Relaxed structures from a DFT study of interstitial O near the interface of amorphous Al2O3 on amorphous In3GaZn2O8

They can include metastable forms and reference structures, such as a clean host or a free molecule. Learned potentials proposed many of the starting structures, and made any amorphous part.

A periodic cell (Al52Ga10In30O159Zn20, charge +1, net moment 1 μB), relaxed in r2SCAN:
271
Lattice="11 0 0 0 11 0 0 0 26.1985" pbc="T T T"
O 0.318 10.065 0.213
O 7.527 9.472 0.254
In 8.222 3.514 0.41
In 2.544 3.744 0.647
O 5.525 7.159 0.621
Zn 6.921 0.236 0.812
Zn 3.585 0.337 0.779
O 9.218 5.178 1.006
Ga 5.718 5.271 1.048
In 3.453 7.451 1.105
In 9.384 9.107 1.085
O 5.967 3.192 1.156
O 1.305 7.732 1.164
O 3.842 5.215 1.423
In 0.08 6.029 1.421
Zn 0.036 2.421 1.628
O 9.17 2.233 1.715
O 3.263 9.67 1.738
O 3.285 2.035 1.917
Zn 1.329 9.715 1.958
O 1.031 3.974 2.274
O 5.838 0.107 2.435
O 9.438 7.489 2.414
O 0.855 0.789 2.563
O 8.847 10.518 2.578
Zn 8.453 5.725 2.71
In 5.323 2.119 2.794
O 6.52 5.633 2.753
O 3.935 7.261 3.168
Zn 4.116 5.187 3.421
Ga 10.32 0.097 3.508
Ga 2.33 1.539 3.471
Zn 8.864 2.732 3.535
O 0.566 6.512 3.621
O 0.236 9.44 3.634
In 4.285 9.457 3.56
O 7.156 1.968 3.936
O 9.437 4.508 4.013
Ga 10.194 7.737 4.121
In 7.263 10.698 4.141
O 4.699 3.523 4.21
O 6.151 8.924 4.215
O 3.532 0.363 4.274
In 0.642 4.435 4.315
Zn 2.309 7.123 4.288
O 10.045 1.508 4.609
In 6.416 6.888 4.56
O 2.648 5.291 4.83
O 1.765 2.575 4.89
O 8.543 7.13 5.019
O 2.948 8.717 5.222
Zn 1.186 9.5 5.362
In 6.31 2.874 5.622
O 8.841 10.164 5.575
O 6.853 4.988 5.669
O 10.855 8.102 5.908
Zn 4.302 0.491 6.036
O 6.336 0.49 5.974
In 8.957 5 6.054
In 3.141 3.874 6.175
O 0.105 4.829 6.314
O 5.166 6.928 6.265
In 9.16 1.044 6.468
Zn 1.167 1.592 6.52
O 4.508 2.362 6.606
O 8.133 2.95 6.746
In 8.884 8.408 6.838
O 1.198 10.659 6.858
Zn 0.394 6.558 7.052
In 3.89 8.249 7.109
Zn 5.867 5.47 7.296
O 10.61 1.966 7.541
O 4.299 10.294 7.611
O 2.118 2.837 7.746
O 9.368 6.427 7.66
O 1.794 7.743 7.868
O 7.169 8.741 7.973
In 6.437 10.756 7.975
O 4.179 4.708 8.06
Ga 0.939 9.454 8.191
O 8.361 0.548 8.379
In 4.001 2.543 8.683
In 7.776 2.769 8.835
O 10.191 9.161 8.794
O 5.942 1.704 8.893
O 6.84 4.817 8.902
In 0.373 3.03 9.095
Zn 8.639 5.606 9.25
O 4.383 8.012 9.23
O 9.436 3.856 9.755
Zn 2.301 7.48 9.796
O 1.831 9.646 9.816
In 3.962 10.097 9.839
In 6.574 8.171 9.889
O 3.29 1.087 10.032
In 4.853 5.213 10.01
In 9.293 0.084 10.157
O 6.074 10.214 10.189
Ga 10.175 8.059 10.338
O 10.882 1.351 10.401
O 1.817 3.753 10.403
O 8.52 7.216 10.406
Zn 1.514 0.42 10.602
O 0.541 6.898 10.628
O 4.652 3.267 10.708
O 7.931 1.66 10.841
Zn 5.936 1.563 10.883
O 3.22 6.285 11.043
O 6.042 6.496 11.13
Ga 3.043 2.776 11.536
O 9.874 9.531 11.509
In 1.434 5.307 11.826
In 9.102 2.991 11.851
O 3.743 9.515 11.975
Zn 7.873 6.471 12.15
O 2.032 1.348 12.27
In 4.508 7.454 12.266
O 10.921 3.706 12.508
O 7.997 4.612 12.631
O 5.307 1.233 12.672
O 6.247 8.559 12.677
Zn 5.523 10.345 12.781
O 2.849 4.061 12.875
O 9.899 1.313 13.233
Ga 0.612 1.917 13.226
Ga 9.903 9.048 13.3
O 8.712 7.629 13.507
In 2.525 9.404 13.631
O 0.695 5.785 13.832
O 0.626 8.52 13.796
O 3.426 7.477 13.988
Ga 5.88 2.061 14.19
O 5.669 3.912 14.207
Al 10.894 4.3 14.197
O 2.737 0.638 14.289
Al 7.505 4.25 14.297
O 7.694 2.444 14.444
Zn 3.834 4.469 14.381
O 1.427 0.148 14.578
In 7.092 8.49 14.59
O 0.86 2.936 14.74
O 6.331 10.447 14.67
Al 0.695 7.132 14.911
O 9.444 9.971 14.855
O 9.391 4.538 15.053
In 9.127 1.097 15.213
O 7.243 5.739 15.356
O 2.983 9.328 15.704
O 5.246 1.582 15.921
O 4.03 5.743 15.924
O 10.187 7.274 15.869
Al 3.612 7.589 15.853
Al 8.923 6.015 15.995
O 5.579 7.682 15.952
O 1.883 6.815 16.134
Al 6.127 0.063 16.29
O 2.981 3.505 16.277
Al 9.746 8.979 16.327
Al 5.742 5.854 16.413
Al 1.864 10.483 16.415
Al 1.192 2.626 16.473
O 8.058 8.448 16.616
O 10.362 2.064 16.686
Al 2.343 5.163 16.711
O 7.811 0.39 16.791
O 2.022 1.141 16.919
Al 4.518 2.86 16.959
O 0.616 4.307 17.021
O 0.279 9.737 16.95
O 5.718 4.174 17.22
Al 9.758 3.587 17.405
O 5.457 9.846 17.385
O 8.854 5.168 17.547
Al 6.512 8.281 17.493
O 8.02 2.881 17.827
O 3.792 7.747 17.856
O 6.584 6.419 17.972
Al 7.237 4.444 18.129
O 2.572 10.243 18.209
Al 7.891 1.225 18.349
Al 4.073 9.388 18.371
O 4.18 2.037 18.461
O 2.506 5.309 18.457
Al 0.79 9.629 18.715
Al 2.51 1.163 18.751
O 1.402 2.598 18.843
Al 2.668 6.964 18.973
Al 1.072 4.384 19.118
O 6.44 0.613 19.167
O 10.165 3.506 19.194
O 1.286 8.007 19.168
O 6.786 8.567 19.245
O 10.11 9.112 19.284
O 9.304 0.892 19.372
O 10.996 5.77 19.447
O 0.777 0.228 19.568
Al 10.854 1.868 19.559
Al 7.168 6.831 19.701
O 7.462 4.757 19.877
Al 10.618 7.45 19.924
Al 5.049 1.563 19.978
Al 9.391 5.056 19.968
O 8.879 6.83 20.044
O 4.49 9.374 20.149
Al 6.34 10.014 20.305
Al 9.432 10.37 20.284
O 3.321 0.898 20.413
O 3.385 6.801 20.567
O 1.789 4.341 20.922
O 5.885 6.413 20.872
O 5.879 2.854 20.973
O 7.928 10.233 21.087
O 0.394 1.92 21.295
Al 6.092 4.657 21.328
Al 4.784 7.784 21.319
O 5.529 0.385 21.392
Al 0.914 0.209 21.494
O 2.034 9.838 21.548
Al 3.753 10.498 21.5
O 9.8 4.652 21.642
O 0.109 7.444 21.634
Al 2.9 5.518 21.669
O 10.373 10.417 21.751
O 6.127 8.805 21.972
Al 1.327 3.114 22.107
O 4.321 4.589 22.212
Al 6.47 1.695 22.313
Al 1.655 8.174 22.405
Al 0.069 5.771 22.544
O 3.58 8.299 22.595
O 8.132 2.298 22.695
Al 7.507 9.587 22.676
O 7.14 4.866 22.832
O 1.845 6.326 22.828
O 2.722 2.426 23.011
Al 8.774 4.1 22.983
O 3.939 10.927 23.307
O 0.98 0.431 23.442
O 0.599 4.065 23.35
Al 10.396 10.002 23.449
Al 4.102 3.412 23.52
O 8.928 8.904 23.488
O 6.982 0.093 23.576
O 5.545 2.397 23.692
O 9.771 5.891 23.785
Al 2.612 0.876 23.896
O 0.696 8.818 23.871
O 4.949 6.439 24.072
Al 6.496 5.764 24.239
Al 4.089 7.909 24.222
Al 8.507 1.514 24.27
Al 9.19 7.38 24.436
Al 5.367 10.803 24.362
O 9.792 0.326 24.58
O 9.298 3.358 24.608
O 5.333 9.098 24.826
O 7.495 7.114 24.854
Al 0.024 3.858 24.981
O 3.966 3.39 25.303
Al 0.491 0.608 25.374
O 2.763 8.043 25.354
O 2.309 0.623 25.571
Al 5.646 2.588 25.597
O 6.542 4.601 25.575
Al 0.971 8.407 25.632
O 7.42 1.783 25.661
O 5.148 0.766 25.84
O 10.216 7.765 25.811
Al 6.497 8.214 25.838
O 0.419 2.335 25.867
O 0.985 4.958 25.976

A periodic cell (Al52Ga10In30O159Zn20, charge +1, net moment 1 μB), relaxed in r2SCAN:
271
Lattice="11 0 0 0 11 0 0 0 26.1985" pbc="T T T"
O 0.369 10.128 0.206
In 8.296 3.5 0.328
O 7.533 9.451 0.265
In 2.538 3.753 0.606
O 5.568 7.119 0.618
Zn 6.898 0.203 0.834
Zn 3.575 0.367 0.777
O 9.268 5.173 0.987
Ga 5.738 5.231 1.054
In 3.494 7.449 1.104
In 9.4 9.146 1.111
O 5.973 3.181 1.161
O 1.351 7.775 1.186
O 3.858 5.207 1.423
In 0.111 6.074 1.424
Zn 0.043 2.481 1.583
O 9.18 2.249 1.711
O 3.29 9.696 1.733
O 3.306 2.059 1.921
Zn 1.353 9.75 1.948
O 1.052 3.999 2.275
O 9.44 7.5 2.424
O 5.84 0.106 2.47
O 0.865 0.833 2.549
O 8.844 10.55 2.581
Zn 8.472 5.721 2.674
In 5.332 2.131 2.806
O 6.542 5.616 2.763
O 3.96 7.276 3.172
Zn 4.109 5.187 3.409
Ga 10.335 0.142 3.475
Ga 2.343 1.562 3.458
Zn 8.867 2.75 3.522
O 0.583 6.54 3.633
O 0.233 9.473 3.615
In 4.308 9.484 3.553
O 7.166 1.977 3.945
O 9.447 4.522 4.01
Ga 10.196 7.753 4.125
O 4.707 3.536 4.233
O 6.159 8.93 4.239
In 7.275 10.702 4.158
O 3.536 0.385 4.286
In 0.652 4.454 4.305
Zn 2.336 7.145 4.295
In 6.426 6.888 4.548
O 10.044 1.519 4.613
O 2.656 5.306 4.829
O 1.785 2.592 4.884
O 8.551 7.138 5.029
O 2.967 8.75 5.227
Zn 1.202 9.528 5.317
In 6.332 2.881 5.632
O 8.839 10.159 5.587
O 6.859 4.994 5.694
O 10.874 8.125 5.907
Zn 4.323 0.5 6.044
O 6.357 0.502 5.993
In 8.967 5.008 6.048
In 3.178 3.877 6.151
O 0.117 4.816 6.313
O 5.158 6.927 6.253
In 9.163 1.03 6.465
Zn 1.184 1.605 6.484
O 4.536 2.371 6.627
O 8.157 2.953 6.756
In 8.89 8.407 6.847
O 1.119 10.684 6.824
Zn 0.413 6.55 7.024
In 3.92 8.281 7.119
Zn 5.857 5.491 7.303
O 10.625 2.07 7.45
O 9.386 6.428 7.644
O 4.301 10.335 7.644
O 2.133 2.821 7.725
O 1.823 7.702 7.819
O 7.167 8.74 7.971
In 6.451 10.761 7.999
O 4.175 4.716 8.066
Ga 0.937 9.388 8.103
O 8.386 0.567 8.386
In 4.02 2.555 8.694
In 7.78 2.781 8.849
O 10.207 9.138 8.765
O 5.953 1.702 8.929
O 6.827 4.845 8.899
In 0.377 3.12 9.056
Zn 8.641 5.62 9.232
O 4.399 8.022 9.225
O 9.444 3.878 9.683
O 1.899 9.631 9.675
Zn 2.323 7.486 9.775
In 6.573 8.165 9.892
In 3.986 10.128 9.913
In 4.851 5.241 10.034
O 3.228 1.158 10.105
In 9.257 0.087 10.195
O 6.11 10.213 10.185
Zn 1.406 0.412 10.302
O 10.84 1.408 10.285
Ga 10.18 8.054 10.322
O 1.849 3.763 10.361
O 8.522 7.208 10.396
O 0.568 6.921 10.6
O 4.689 3.282 10.695
Zn 5.984 1.645 10.937
O 7.969 1.693 10.868
O 3.229 6.308 11.055
O 6.035 6.526 11.165
Ga 3.042 2.77 11.474
O 9.849 9.524 11.494
In 9.232 2.983 11.848
In 1.451 5.323 11.845
O 3.872 9.509 12.018
Zn 7.896 6.39 12.13
O 1.752 0.121 12.187
In 4.502 7.45 12.34
O 10.862 4.011 12.398
O 7.921 4.527 12.555
O 5.334 1.208 12.687
O 2.259 1.437 12.662
O 6.268 8.565 12.737
O 2.896 4.033 12.822
Zn 5.54 10.328 12.85
O 9.954 1.401 13.292
Ga 9.92 8.993 13.288
O 8.702 7.585 13.463
In 2.415 9.536 13.627
Ga 0.722 1.379 13.744
O 0.612 8.39 13.703
O 0.933 5.663 14.007
O 3.355 7.567 13.998
Al 10.952 4.236 14.129
Ga 5.863 2.078 14.204
O 5.654 3.918 14.206
Al 7.513 4.234 14.255
Zn 3.802 4.459 14.376
O 7.67 2.433 14.477
In 7.169 8.498 14.632
O 6.353 10.457 14.675
O 1.202 10.937 14.721
O 0.88 2.895 14.768
O 9.373 9.915 14.827
O 9.412 4.531 14.931
Al 0.747 7.104 14.922
In 9.079 1.078 15.238
O 7.257 5.727 15.326
O 3.054 9.417 15.708
O 10.187 7.25 15.824
Al 3.614 7.661 15.847
O 5.202 1.579 15.915
O 4.023 5.783 15.882
Al 8.962 5.95 15.925
O 5.604 7.695 15.946
O 1.894 6.905 16.219
Al 6.097 0.071 16.294
O 2.977 3.541 16.281
Al 9.763 8.95 16.319
Al 1.805 10.519 16.345
Al 5.746 5.862 16.379
Al 1.188 2.65 16.527
O 10.343 2.065 16.708
Al 2.347 5.213 16.696
O 8.072 8.473 16.653
O 7.776 0.402 16.807
O 2.033 1.16 16.928
Al 4.505 2.876 16.961
O 0.257 9.698 16.995
O 0.611 4.317 17.08
O 5.714 4.185 17.202
O 5.468 9.855 17.403
Al 9.742 3.562 17.464
O 8.855 5.137 17.49
Al 6.513 8.282 17.504
O 8 2.874 17.872
O 3.83 7.766 17.863
O 6.599 6.411 17.966
Al 7.237 4.46 18.114
O 2.558 10.254 18.232
Al 7.88 1.215 18.376
O 2.524 5.32 18.449
Al 4.066 9.414 18.367
O 4.181 2.042 18.462
Al 2.507 1.146 18.743
Al 0.801 9.617 18.727
O 1.391 2.588 18.85
Al 2.694 6.976 18.958
Al 1.092 4.389 19.103
O 6.437 0.595 19.202
O 10.143 3.496 19.249
O 1.304 7.996 19.2
O 6.798 8.558 19.259
O 10.13 9.096 19.341
O 9.298 0.883 19.395
O 0.004 5.749 19.503
O 0.764 0.22 19.599
Al 10.854 1.86 19.583
Al 7.189 6.825 19.697
O 7.474 4.755 19.876
Al 5.037 1.548 19.968
Al 9.401 5.048 20.037
Al 10.639 7.441 19.958
O 8.893 6.819 20.073
O 4.504 9.378 20.157
Al 6.353 10 20.323
Al 9.449 10.364 20.311
O 3.333 0.884 20.414
O 3.425 6.796 20.548
O 5.879 2.851 20.95
O 1.833 4.325 20.9
O 5.911 6.411 20.877
O 7.941 10.219 21.113
O 0.403 1.923 21.318
Al 6.094 4.66 21.309
Al 4.803 7.782 21.304
O 5.531 0.373 21.426
Al 0.917 0.209 21.509
Al 3.757 10.482 21.517
Al 2.936 5.511 21.639
O 2.039 9.84 21.574
O 9.762 4.676 21.74
O 0.129 7.43 21.669
O 10.377 10.424 21.788
O 6.146 8.787 21.98
Al 1.378 3.108 22.096
O 4.349 4.581 22.201
Al 6.425 1.707 22.272
Al 1.684 8.167 22.417
Al 0.14 5.769 22.585
O 3.615 8.305 22.591
O 8.116 2.165 22.687
Al 7.548 9.518 22.682
O 7.148 4.795 22.819
O 1.919 6.334 22.811
Al 8.708 3.893 22.922
O 2.771 2.403 22.982
O 0.691 4.08 23.332
O 3.943 10.905 23.341
O 0.99 0.435 23.472
Al 4.125 3.409 23.515
O 8.976 8.862 23.502
Al 10.439 9.985 23.477
O 7.024 0.002 23.647
O 5.565 2.376 23.69
Al 2.627 0.886 23.908
O 0.739 8.81 23.892
O 10.095 5.941 24.002
O 5.006 6.421 24.065
Al 8.361 1.259 24.244
Al 6.545 5.723 24.233
Al 4.118 7.875 24.213
Al 5.371 10.755 24.386
Al 9.282 7.371 24.494
O 9.788 0.292 24.596
O 9.279 3.465 24.563
O 7.567 7.063 24.85
O 5.365 9.052 24.832
Al 10.97 4.08 24.924
O 3.994 3.395 25.294
Al 0.48 0.705 25.367
O 2.804 8.042 25.36
O 2.307 0.757 25.593
Al 5.664 2.584 25.605
O 6.565 4.561 25.57
O 7.426 1.753 25.666
Al 1.014 8.446 25.655
O 5.159 0.746 25.848
O 0.368 2.454 25.823
Al 6.542 8.166 25.829
O 10.247 7.837 25.884
O 1.041 5.036 25.986

A periodic cell (Al52Ga10In30O159Zn20, charge +1, net moment 1 μB), relaxed in r2SCAN:
271
Lattice="11 0 0 0 11 0 0 0 26.1985" pbc="T T T"
O 0.369 10.125 0.208
In 8.302 3.496 0.328
O 7.532 9.449 0.262
In 2.541 3.754 0.605
O 5.576 7.117 0.629
Zn 6.894 0.201 0.828
Zn 3.576 0.365 0.775
O 9.259 5.173 1.003
Ga 5.741 5.227 1.057
In 3.498 7.447 1.104
In 9.399 9.147 1.105
O 5.976 3.178 1.162
O 1.351 7.773 1.187
O 3.86 5.205 1.427
In 0.102 6.078 1.415
Zn 0.046 2.482 1.579
O 9.185 2.249 1.72
O 3.288 9.695 1.732
O 3.309 2.059 1.919
Zn 1.351 9.74 1.954
O 1.058 3.994 2.277
O 9.416 7.509 2.429
O 5.841 0.103 2.468
O 0.865 0.835 2.546
O 8.843 10.551 2.579
Zn 8.464 5.717 2.69
In 5.336 2.13 2.808
O 6.532 5.608 2.778
O 3.949 7.276 3.176
Zn 4.105 5.179 3.413
Ga 10.34 0.136 3.466
Ga 2.342 1.566 3.454
Zn 8.872 2.737 3.533
O 0.564 6.54 3.618
O 0.234 9.471 3.625
In 4.285 9.478 3.56
O 7.168 1.973 3.951
O 9.445 4.51 4.019
Ga 10.176 7.752 4.123
In 7.261 10.69 4.144
O 4.705 3.527 4.24
O 3.535 0.388 4.28
In 0.648 4.465 4.299
Zn 2.312 7.145 4.279
O 6.128 8.928 4.271
O 10.056 1.494 4.632
In 6.404 6.875 4.56
O 2.65 5.307 4.825
O 1.779 2.595 4.884
O 8.524 7.111 5.033
O 2.919 8.752 5.224
Zn 1.155 9.519 5.373
In 6.328 2.864 5.647
O 8.808 10.12 5.574
O 6.854 4.965 5.724
O 10.834 8.109 5.899
Zn 4.322 0.501 6.033
O 6.367 0.521 5.995
In 8.969 5.009 6.055
In 3.164 3.885 6.162
O 5.118 6.88 6.247
O 0.125 4.851 6.306
In 9.145 0.979 6.454
Zn 1.141 1.632 6.466
O 4.506 2.365 6.629
O 8.199 2.94 6.75
O 0.972 10.727 6.847
In 8.863 8.383 6.857
Zn 0.398 6.579 7.058
In 3.888 8.255 7.099
Zn 5.843 5.472 7.327
O 10.572 2.184 7.409
O 4.29 10.301 7.588
O 2.08 2.804 7.73
O 9.374 6.415 7.666
O 1.778 7.788 7.843
O 7.141 8.719 7.974
In 6.443 10.748 7.989
O 4.149 4.687 8.076
Ga 0.894 9.478 8.195
O 8.393 0.552 8.369
In 3.994 2.532 8.704
In 7.792 2.769 8.85
O 10.153 9.143 8.788
O 5.964 1.712 8.885
O 6.82 4.814 8.907
In 0.382 3.082 9.141
O 4.373 8.012 9.201
Zn 8.629 5.6 9.258
O 9.443 3.85 9.709
Zn 2.287 7.514 9.797
O 1.819 9.653 9.788
In 3.965 10.079 9.847
In 6.557 8.164 9.915
O 3.3 1.066 10.02
In 4.818 5.196 10.06
In 9.275 0.053 10.178
O 10.92 1.272 10.172
O 6.091 10.221 10.151
Ga 10.158 8.043 10.339
O 1.879 3.756 10.376
O 8.499 7.201 10.408
Zn 1.533 0.416 10.625
O 0.534 6.893 10.582
O 4.65 3.235 10.712
O 7.979 1.657 10.85
Zn 5.972 1.559 10.869
O 3.202 6.308 11.038
O 6.007 6.502 11.146
O 9.872 9.515 11.512
Ga 3.024 2.775 11.573
In 1.431 5.327 11.838
In 9.156 2.972 11.911
O 3.713 9.482 11.935
Zn 7.857 6.415 12.153
O 2.039 1.321 12.283
In 4.472 7.463 12.307
O 10.848 3.969 12.378
O 5.39 1.226 12.65
O 7.89 4.547 12.571
O 6.222 8.575 12.687
O 2.9 4.094 12.848
Zn 5.436 10.33 12.846
O 9.982 1.387 13.257
Ga 9.927 8.98 13.304
O 8.694 7.59 13.483
Ga 0.788 1.459 13.607
O 0.64 8.422 13.72
In 2.498 9.525 13.662
O 3.465 0.614 13.955
O 0.871 5.699 13.954
O 3.398 7.566 14.017
Al 10.937 4.247 14.106
Ga 5.872 2.037 14.218
O 5.654 3.88 14.242
Al 7.494 4.226 14.269
O 7.696 2.417 14.423
Zn 3.819 4.454 14.403
In 7.116 8.512 14.586
O 1.211 10.968 14.607
O 0.907 2.911 14.717
O 6.325 10.466 14.684
O 9.393 9.933 14.821
O 9.408 4.531 14.932
Al 0.745 7.113 14.919
In 9.113 1.077 15.209
O 7.249 5.717 15.334
O 10.191 7.263 15.828
O 2.995 9.379 15.757
O 4.03 5.772 15.909
Al 8.957 5.966 15.914
Al 3.612 7.64 15.867
O 5.273 1.59 15.962
O 5.598 7.693 15.952
O 1.892 6.869 16.205
Al 6.133 0.063 16.312
O 2.99 3.527 16.279
Al 9.744 8.96 16.31
Al 1.771 10.531 16.302
Al 5.751 5.865 16.396
Al 1.195 2.65 16.477
O 8.058 8.473 16.621
O 10.358 2.08 16.667
Al 2.354 5.194 16.706
O 7.819 0.392 16.805
O 2.012 1.155 16.901
Al 4.526 2.878 16.966
O 0.244 9.728 16.971
O 0.626 4.306 17.062
O 5.721 4.192 17.227
Al 9.76 3.571 17.443
O 5.47 9.853 17.408
O 8.87 5.147 17.483
Al 6.518 8.285 17.497
O 8.02 2.88 17.853
O 3.824 7.762 17.867
O 6.612 6.418 17.969
Al 7.256 4.464 18.113
O 2.556 10.271 18.242
Al 7.896 1.223 18.364
Al 4.056 9.416 18.357
O 4.174 2.04 18.458
O 2.526 5.312 18.457
Al 2.511 1.145 18.731
Al 0.802 9.626 18.708
O 1.399 2.58 18.86
Al 2.688 6.971 18.959
Al 1.095 4.379 19.108
O 6.446 0.607 19.188
O 10.158 3.5 19.235
O 1.302 8.001 19.179
O 6.812 8.565 19.252
O 10.13 9.098 19.321
O 9.302 0.894 19.395
O 0.013 5.749 19.499
O 0.753 0.214 19.602
Al 10.861 1.862 19.586
Al 7.198 6.834 19.694
O 7.487 4.754 19.875
Al 10.645 7.445 19.946
Al 5.039 1.552 19.96
Al 9.41 5.05 20.032
O 8.901 6.821 20.072
O 4.51 9.38 20.151
Al 6.36 10.006 20.309
Al 9.459 10.367 20.3
O 3.334 0.888 20.413
O 3.421 6.799 20.548
O 5.88 2.856 20.944
O 1.835 4.325 20.905
O 5.914 6.414 20.869
O 7.948 10.221 21.104
O 0.403 1.921 21.323
Al 6.1 4.663 21.304
Al 4.805 7.786 21.295
O 5.539 0.377 21.417
Al 0.92 0.204 21.503
Al 3.763 10.487 21.507
Al 2.939 5.511 21.64
O 2.047 9.839 21.575
O 9.767 4.673 21.736
O 0.141 7.431 21.657
O 10.381 10.416 21.784
O 6.15 8.787 21.975
Al 1.382 3.105 22.097
O 4.353 4.584 22.202
Al 6.426 1.715 22.264
Al 1.691 8.166 22.414
Al 0.145 5.769 22.578
O 3.621 8.297 22.591
O 8.118 2.164 22.691
Al 7.554 9.516 22.671
O 7.152 4.796 22.817
O 1.923 6.333 22.814
Al 8.713 3.893 22.92
O 2.775 2.401 22.984
O 0.695 4.079 23.331
O 3.949 10.903 23.334
O 0.991 0.429 23.472
Al 4.128 3.41 23.515
O 8.979 8.861 23.498
Al 10.444 9.983 23.472
O 7.027 10.994 23.646
O 5.569 2.377 23.688
Al 2.63 0.88 23.904
O 0.741 8.806 23.892
O 10.102 5.947 23.995
O 5.009 6.413 24.082
Al 8.355 1.244 24.239
Al 6.55 5.718 24.235
Al 4.12 7.867 24.213
Al 5.373 10.748 24.382
Al 9.285 7.371 24.49
O 9.789 0.288 24.594
O 9.281 3.479 24.566
O 7.572 7.059 24.85
O 5.364 9.047 24.834
Al 10.975 4.078 24.92
O 3.998 3.395 25.294
Al 0.482 0.701 25.364
O 2.806 8.037 25.361
O 2.31 0.752 25.59
Al 5.668 2.584 25.603
O 6.57 4.557 25.573
O 7.431 1.75 25.665
Al 1.017 8.444 25.654
O 5.162 0.743 25.844
O 0.37 2.451 25.82
Al 6.543 8.16 25.827
O 10.248 7.831 25.887
O 1.039 5.034 25.988
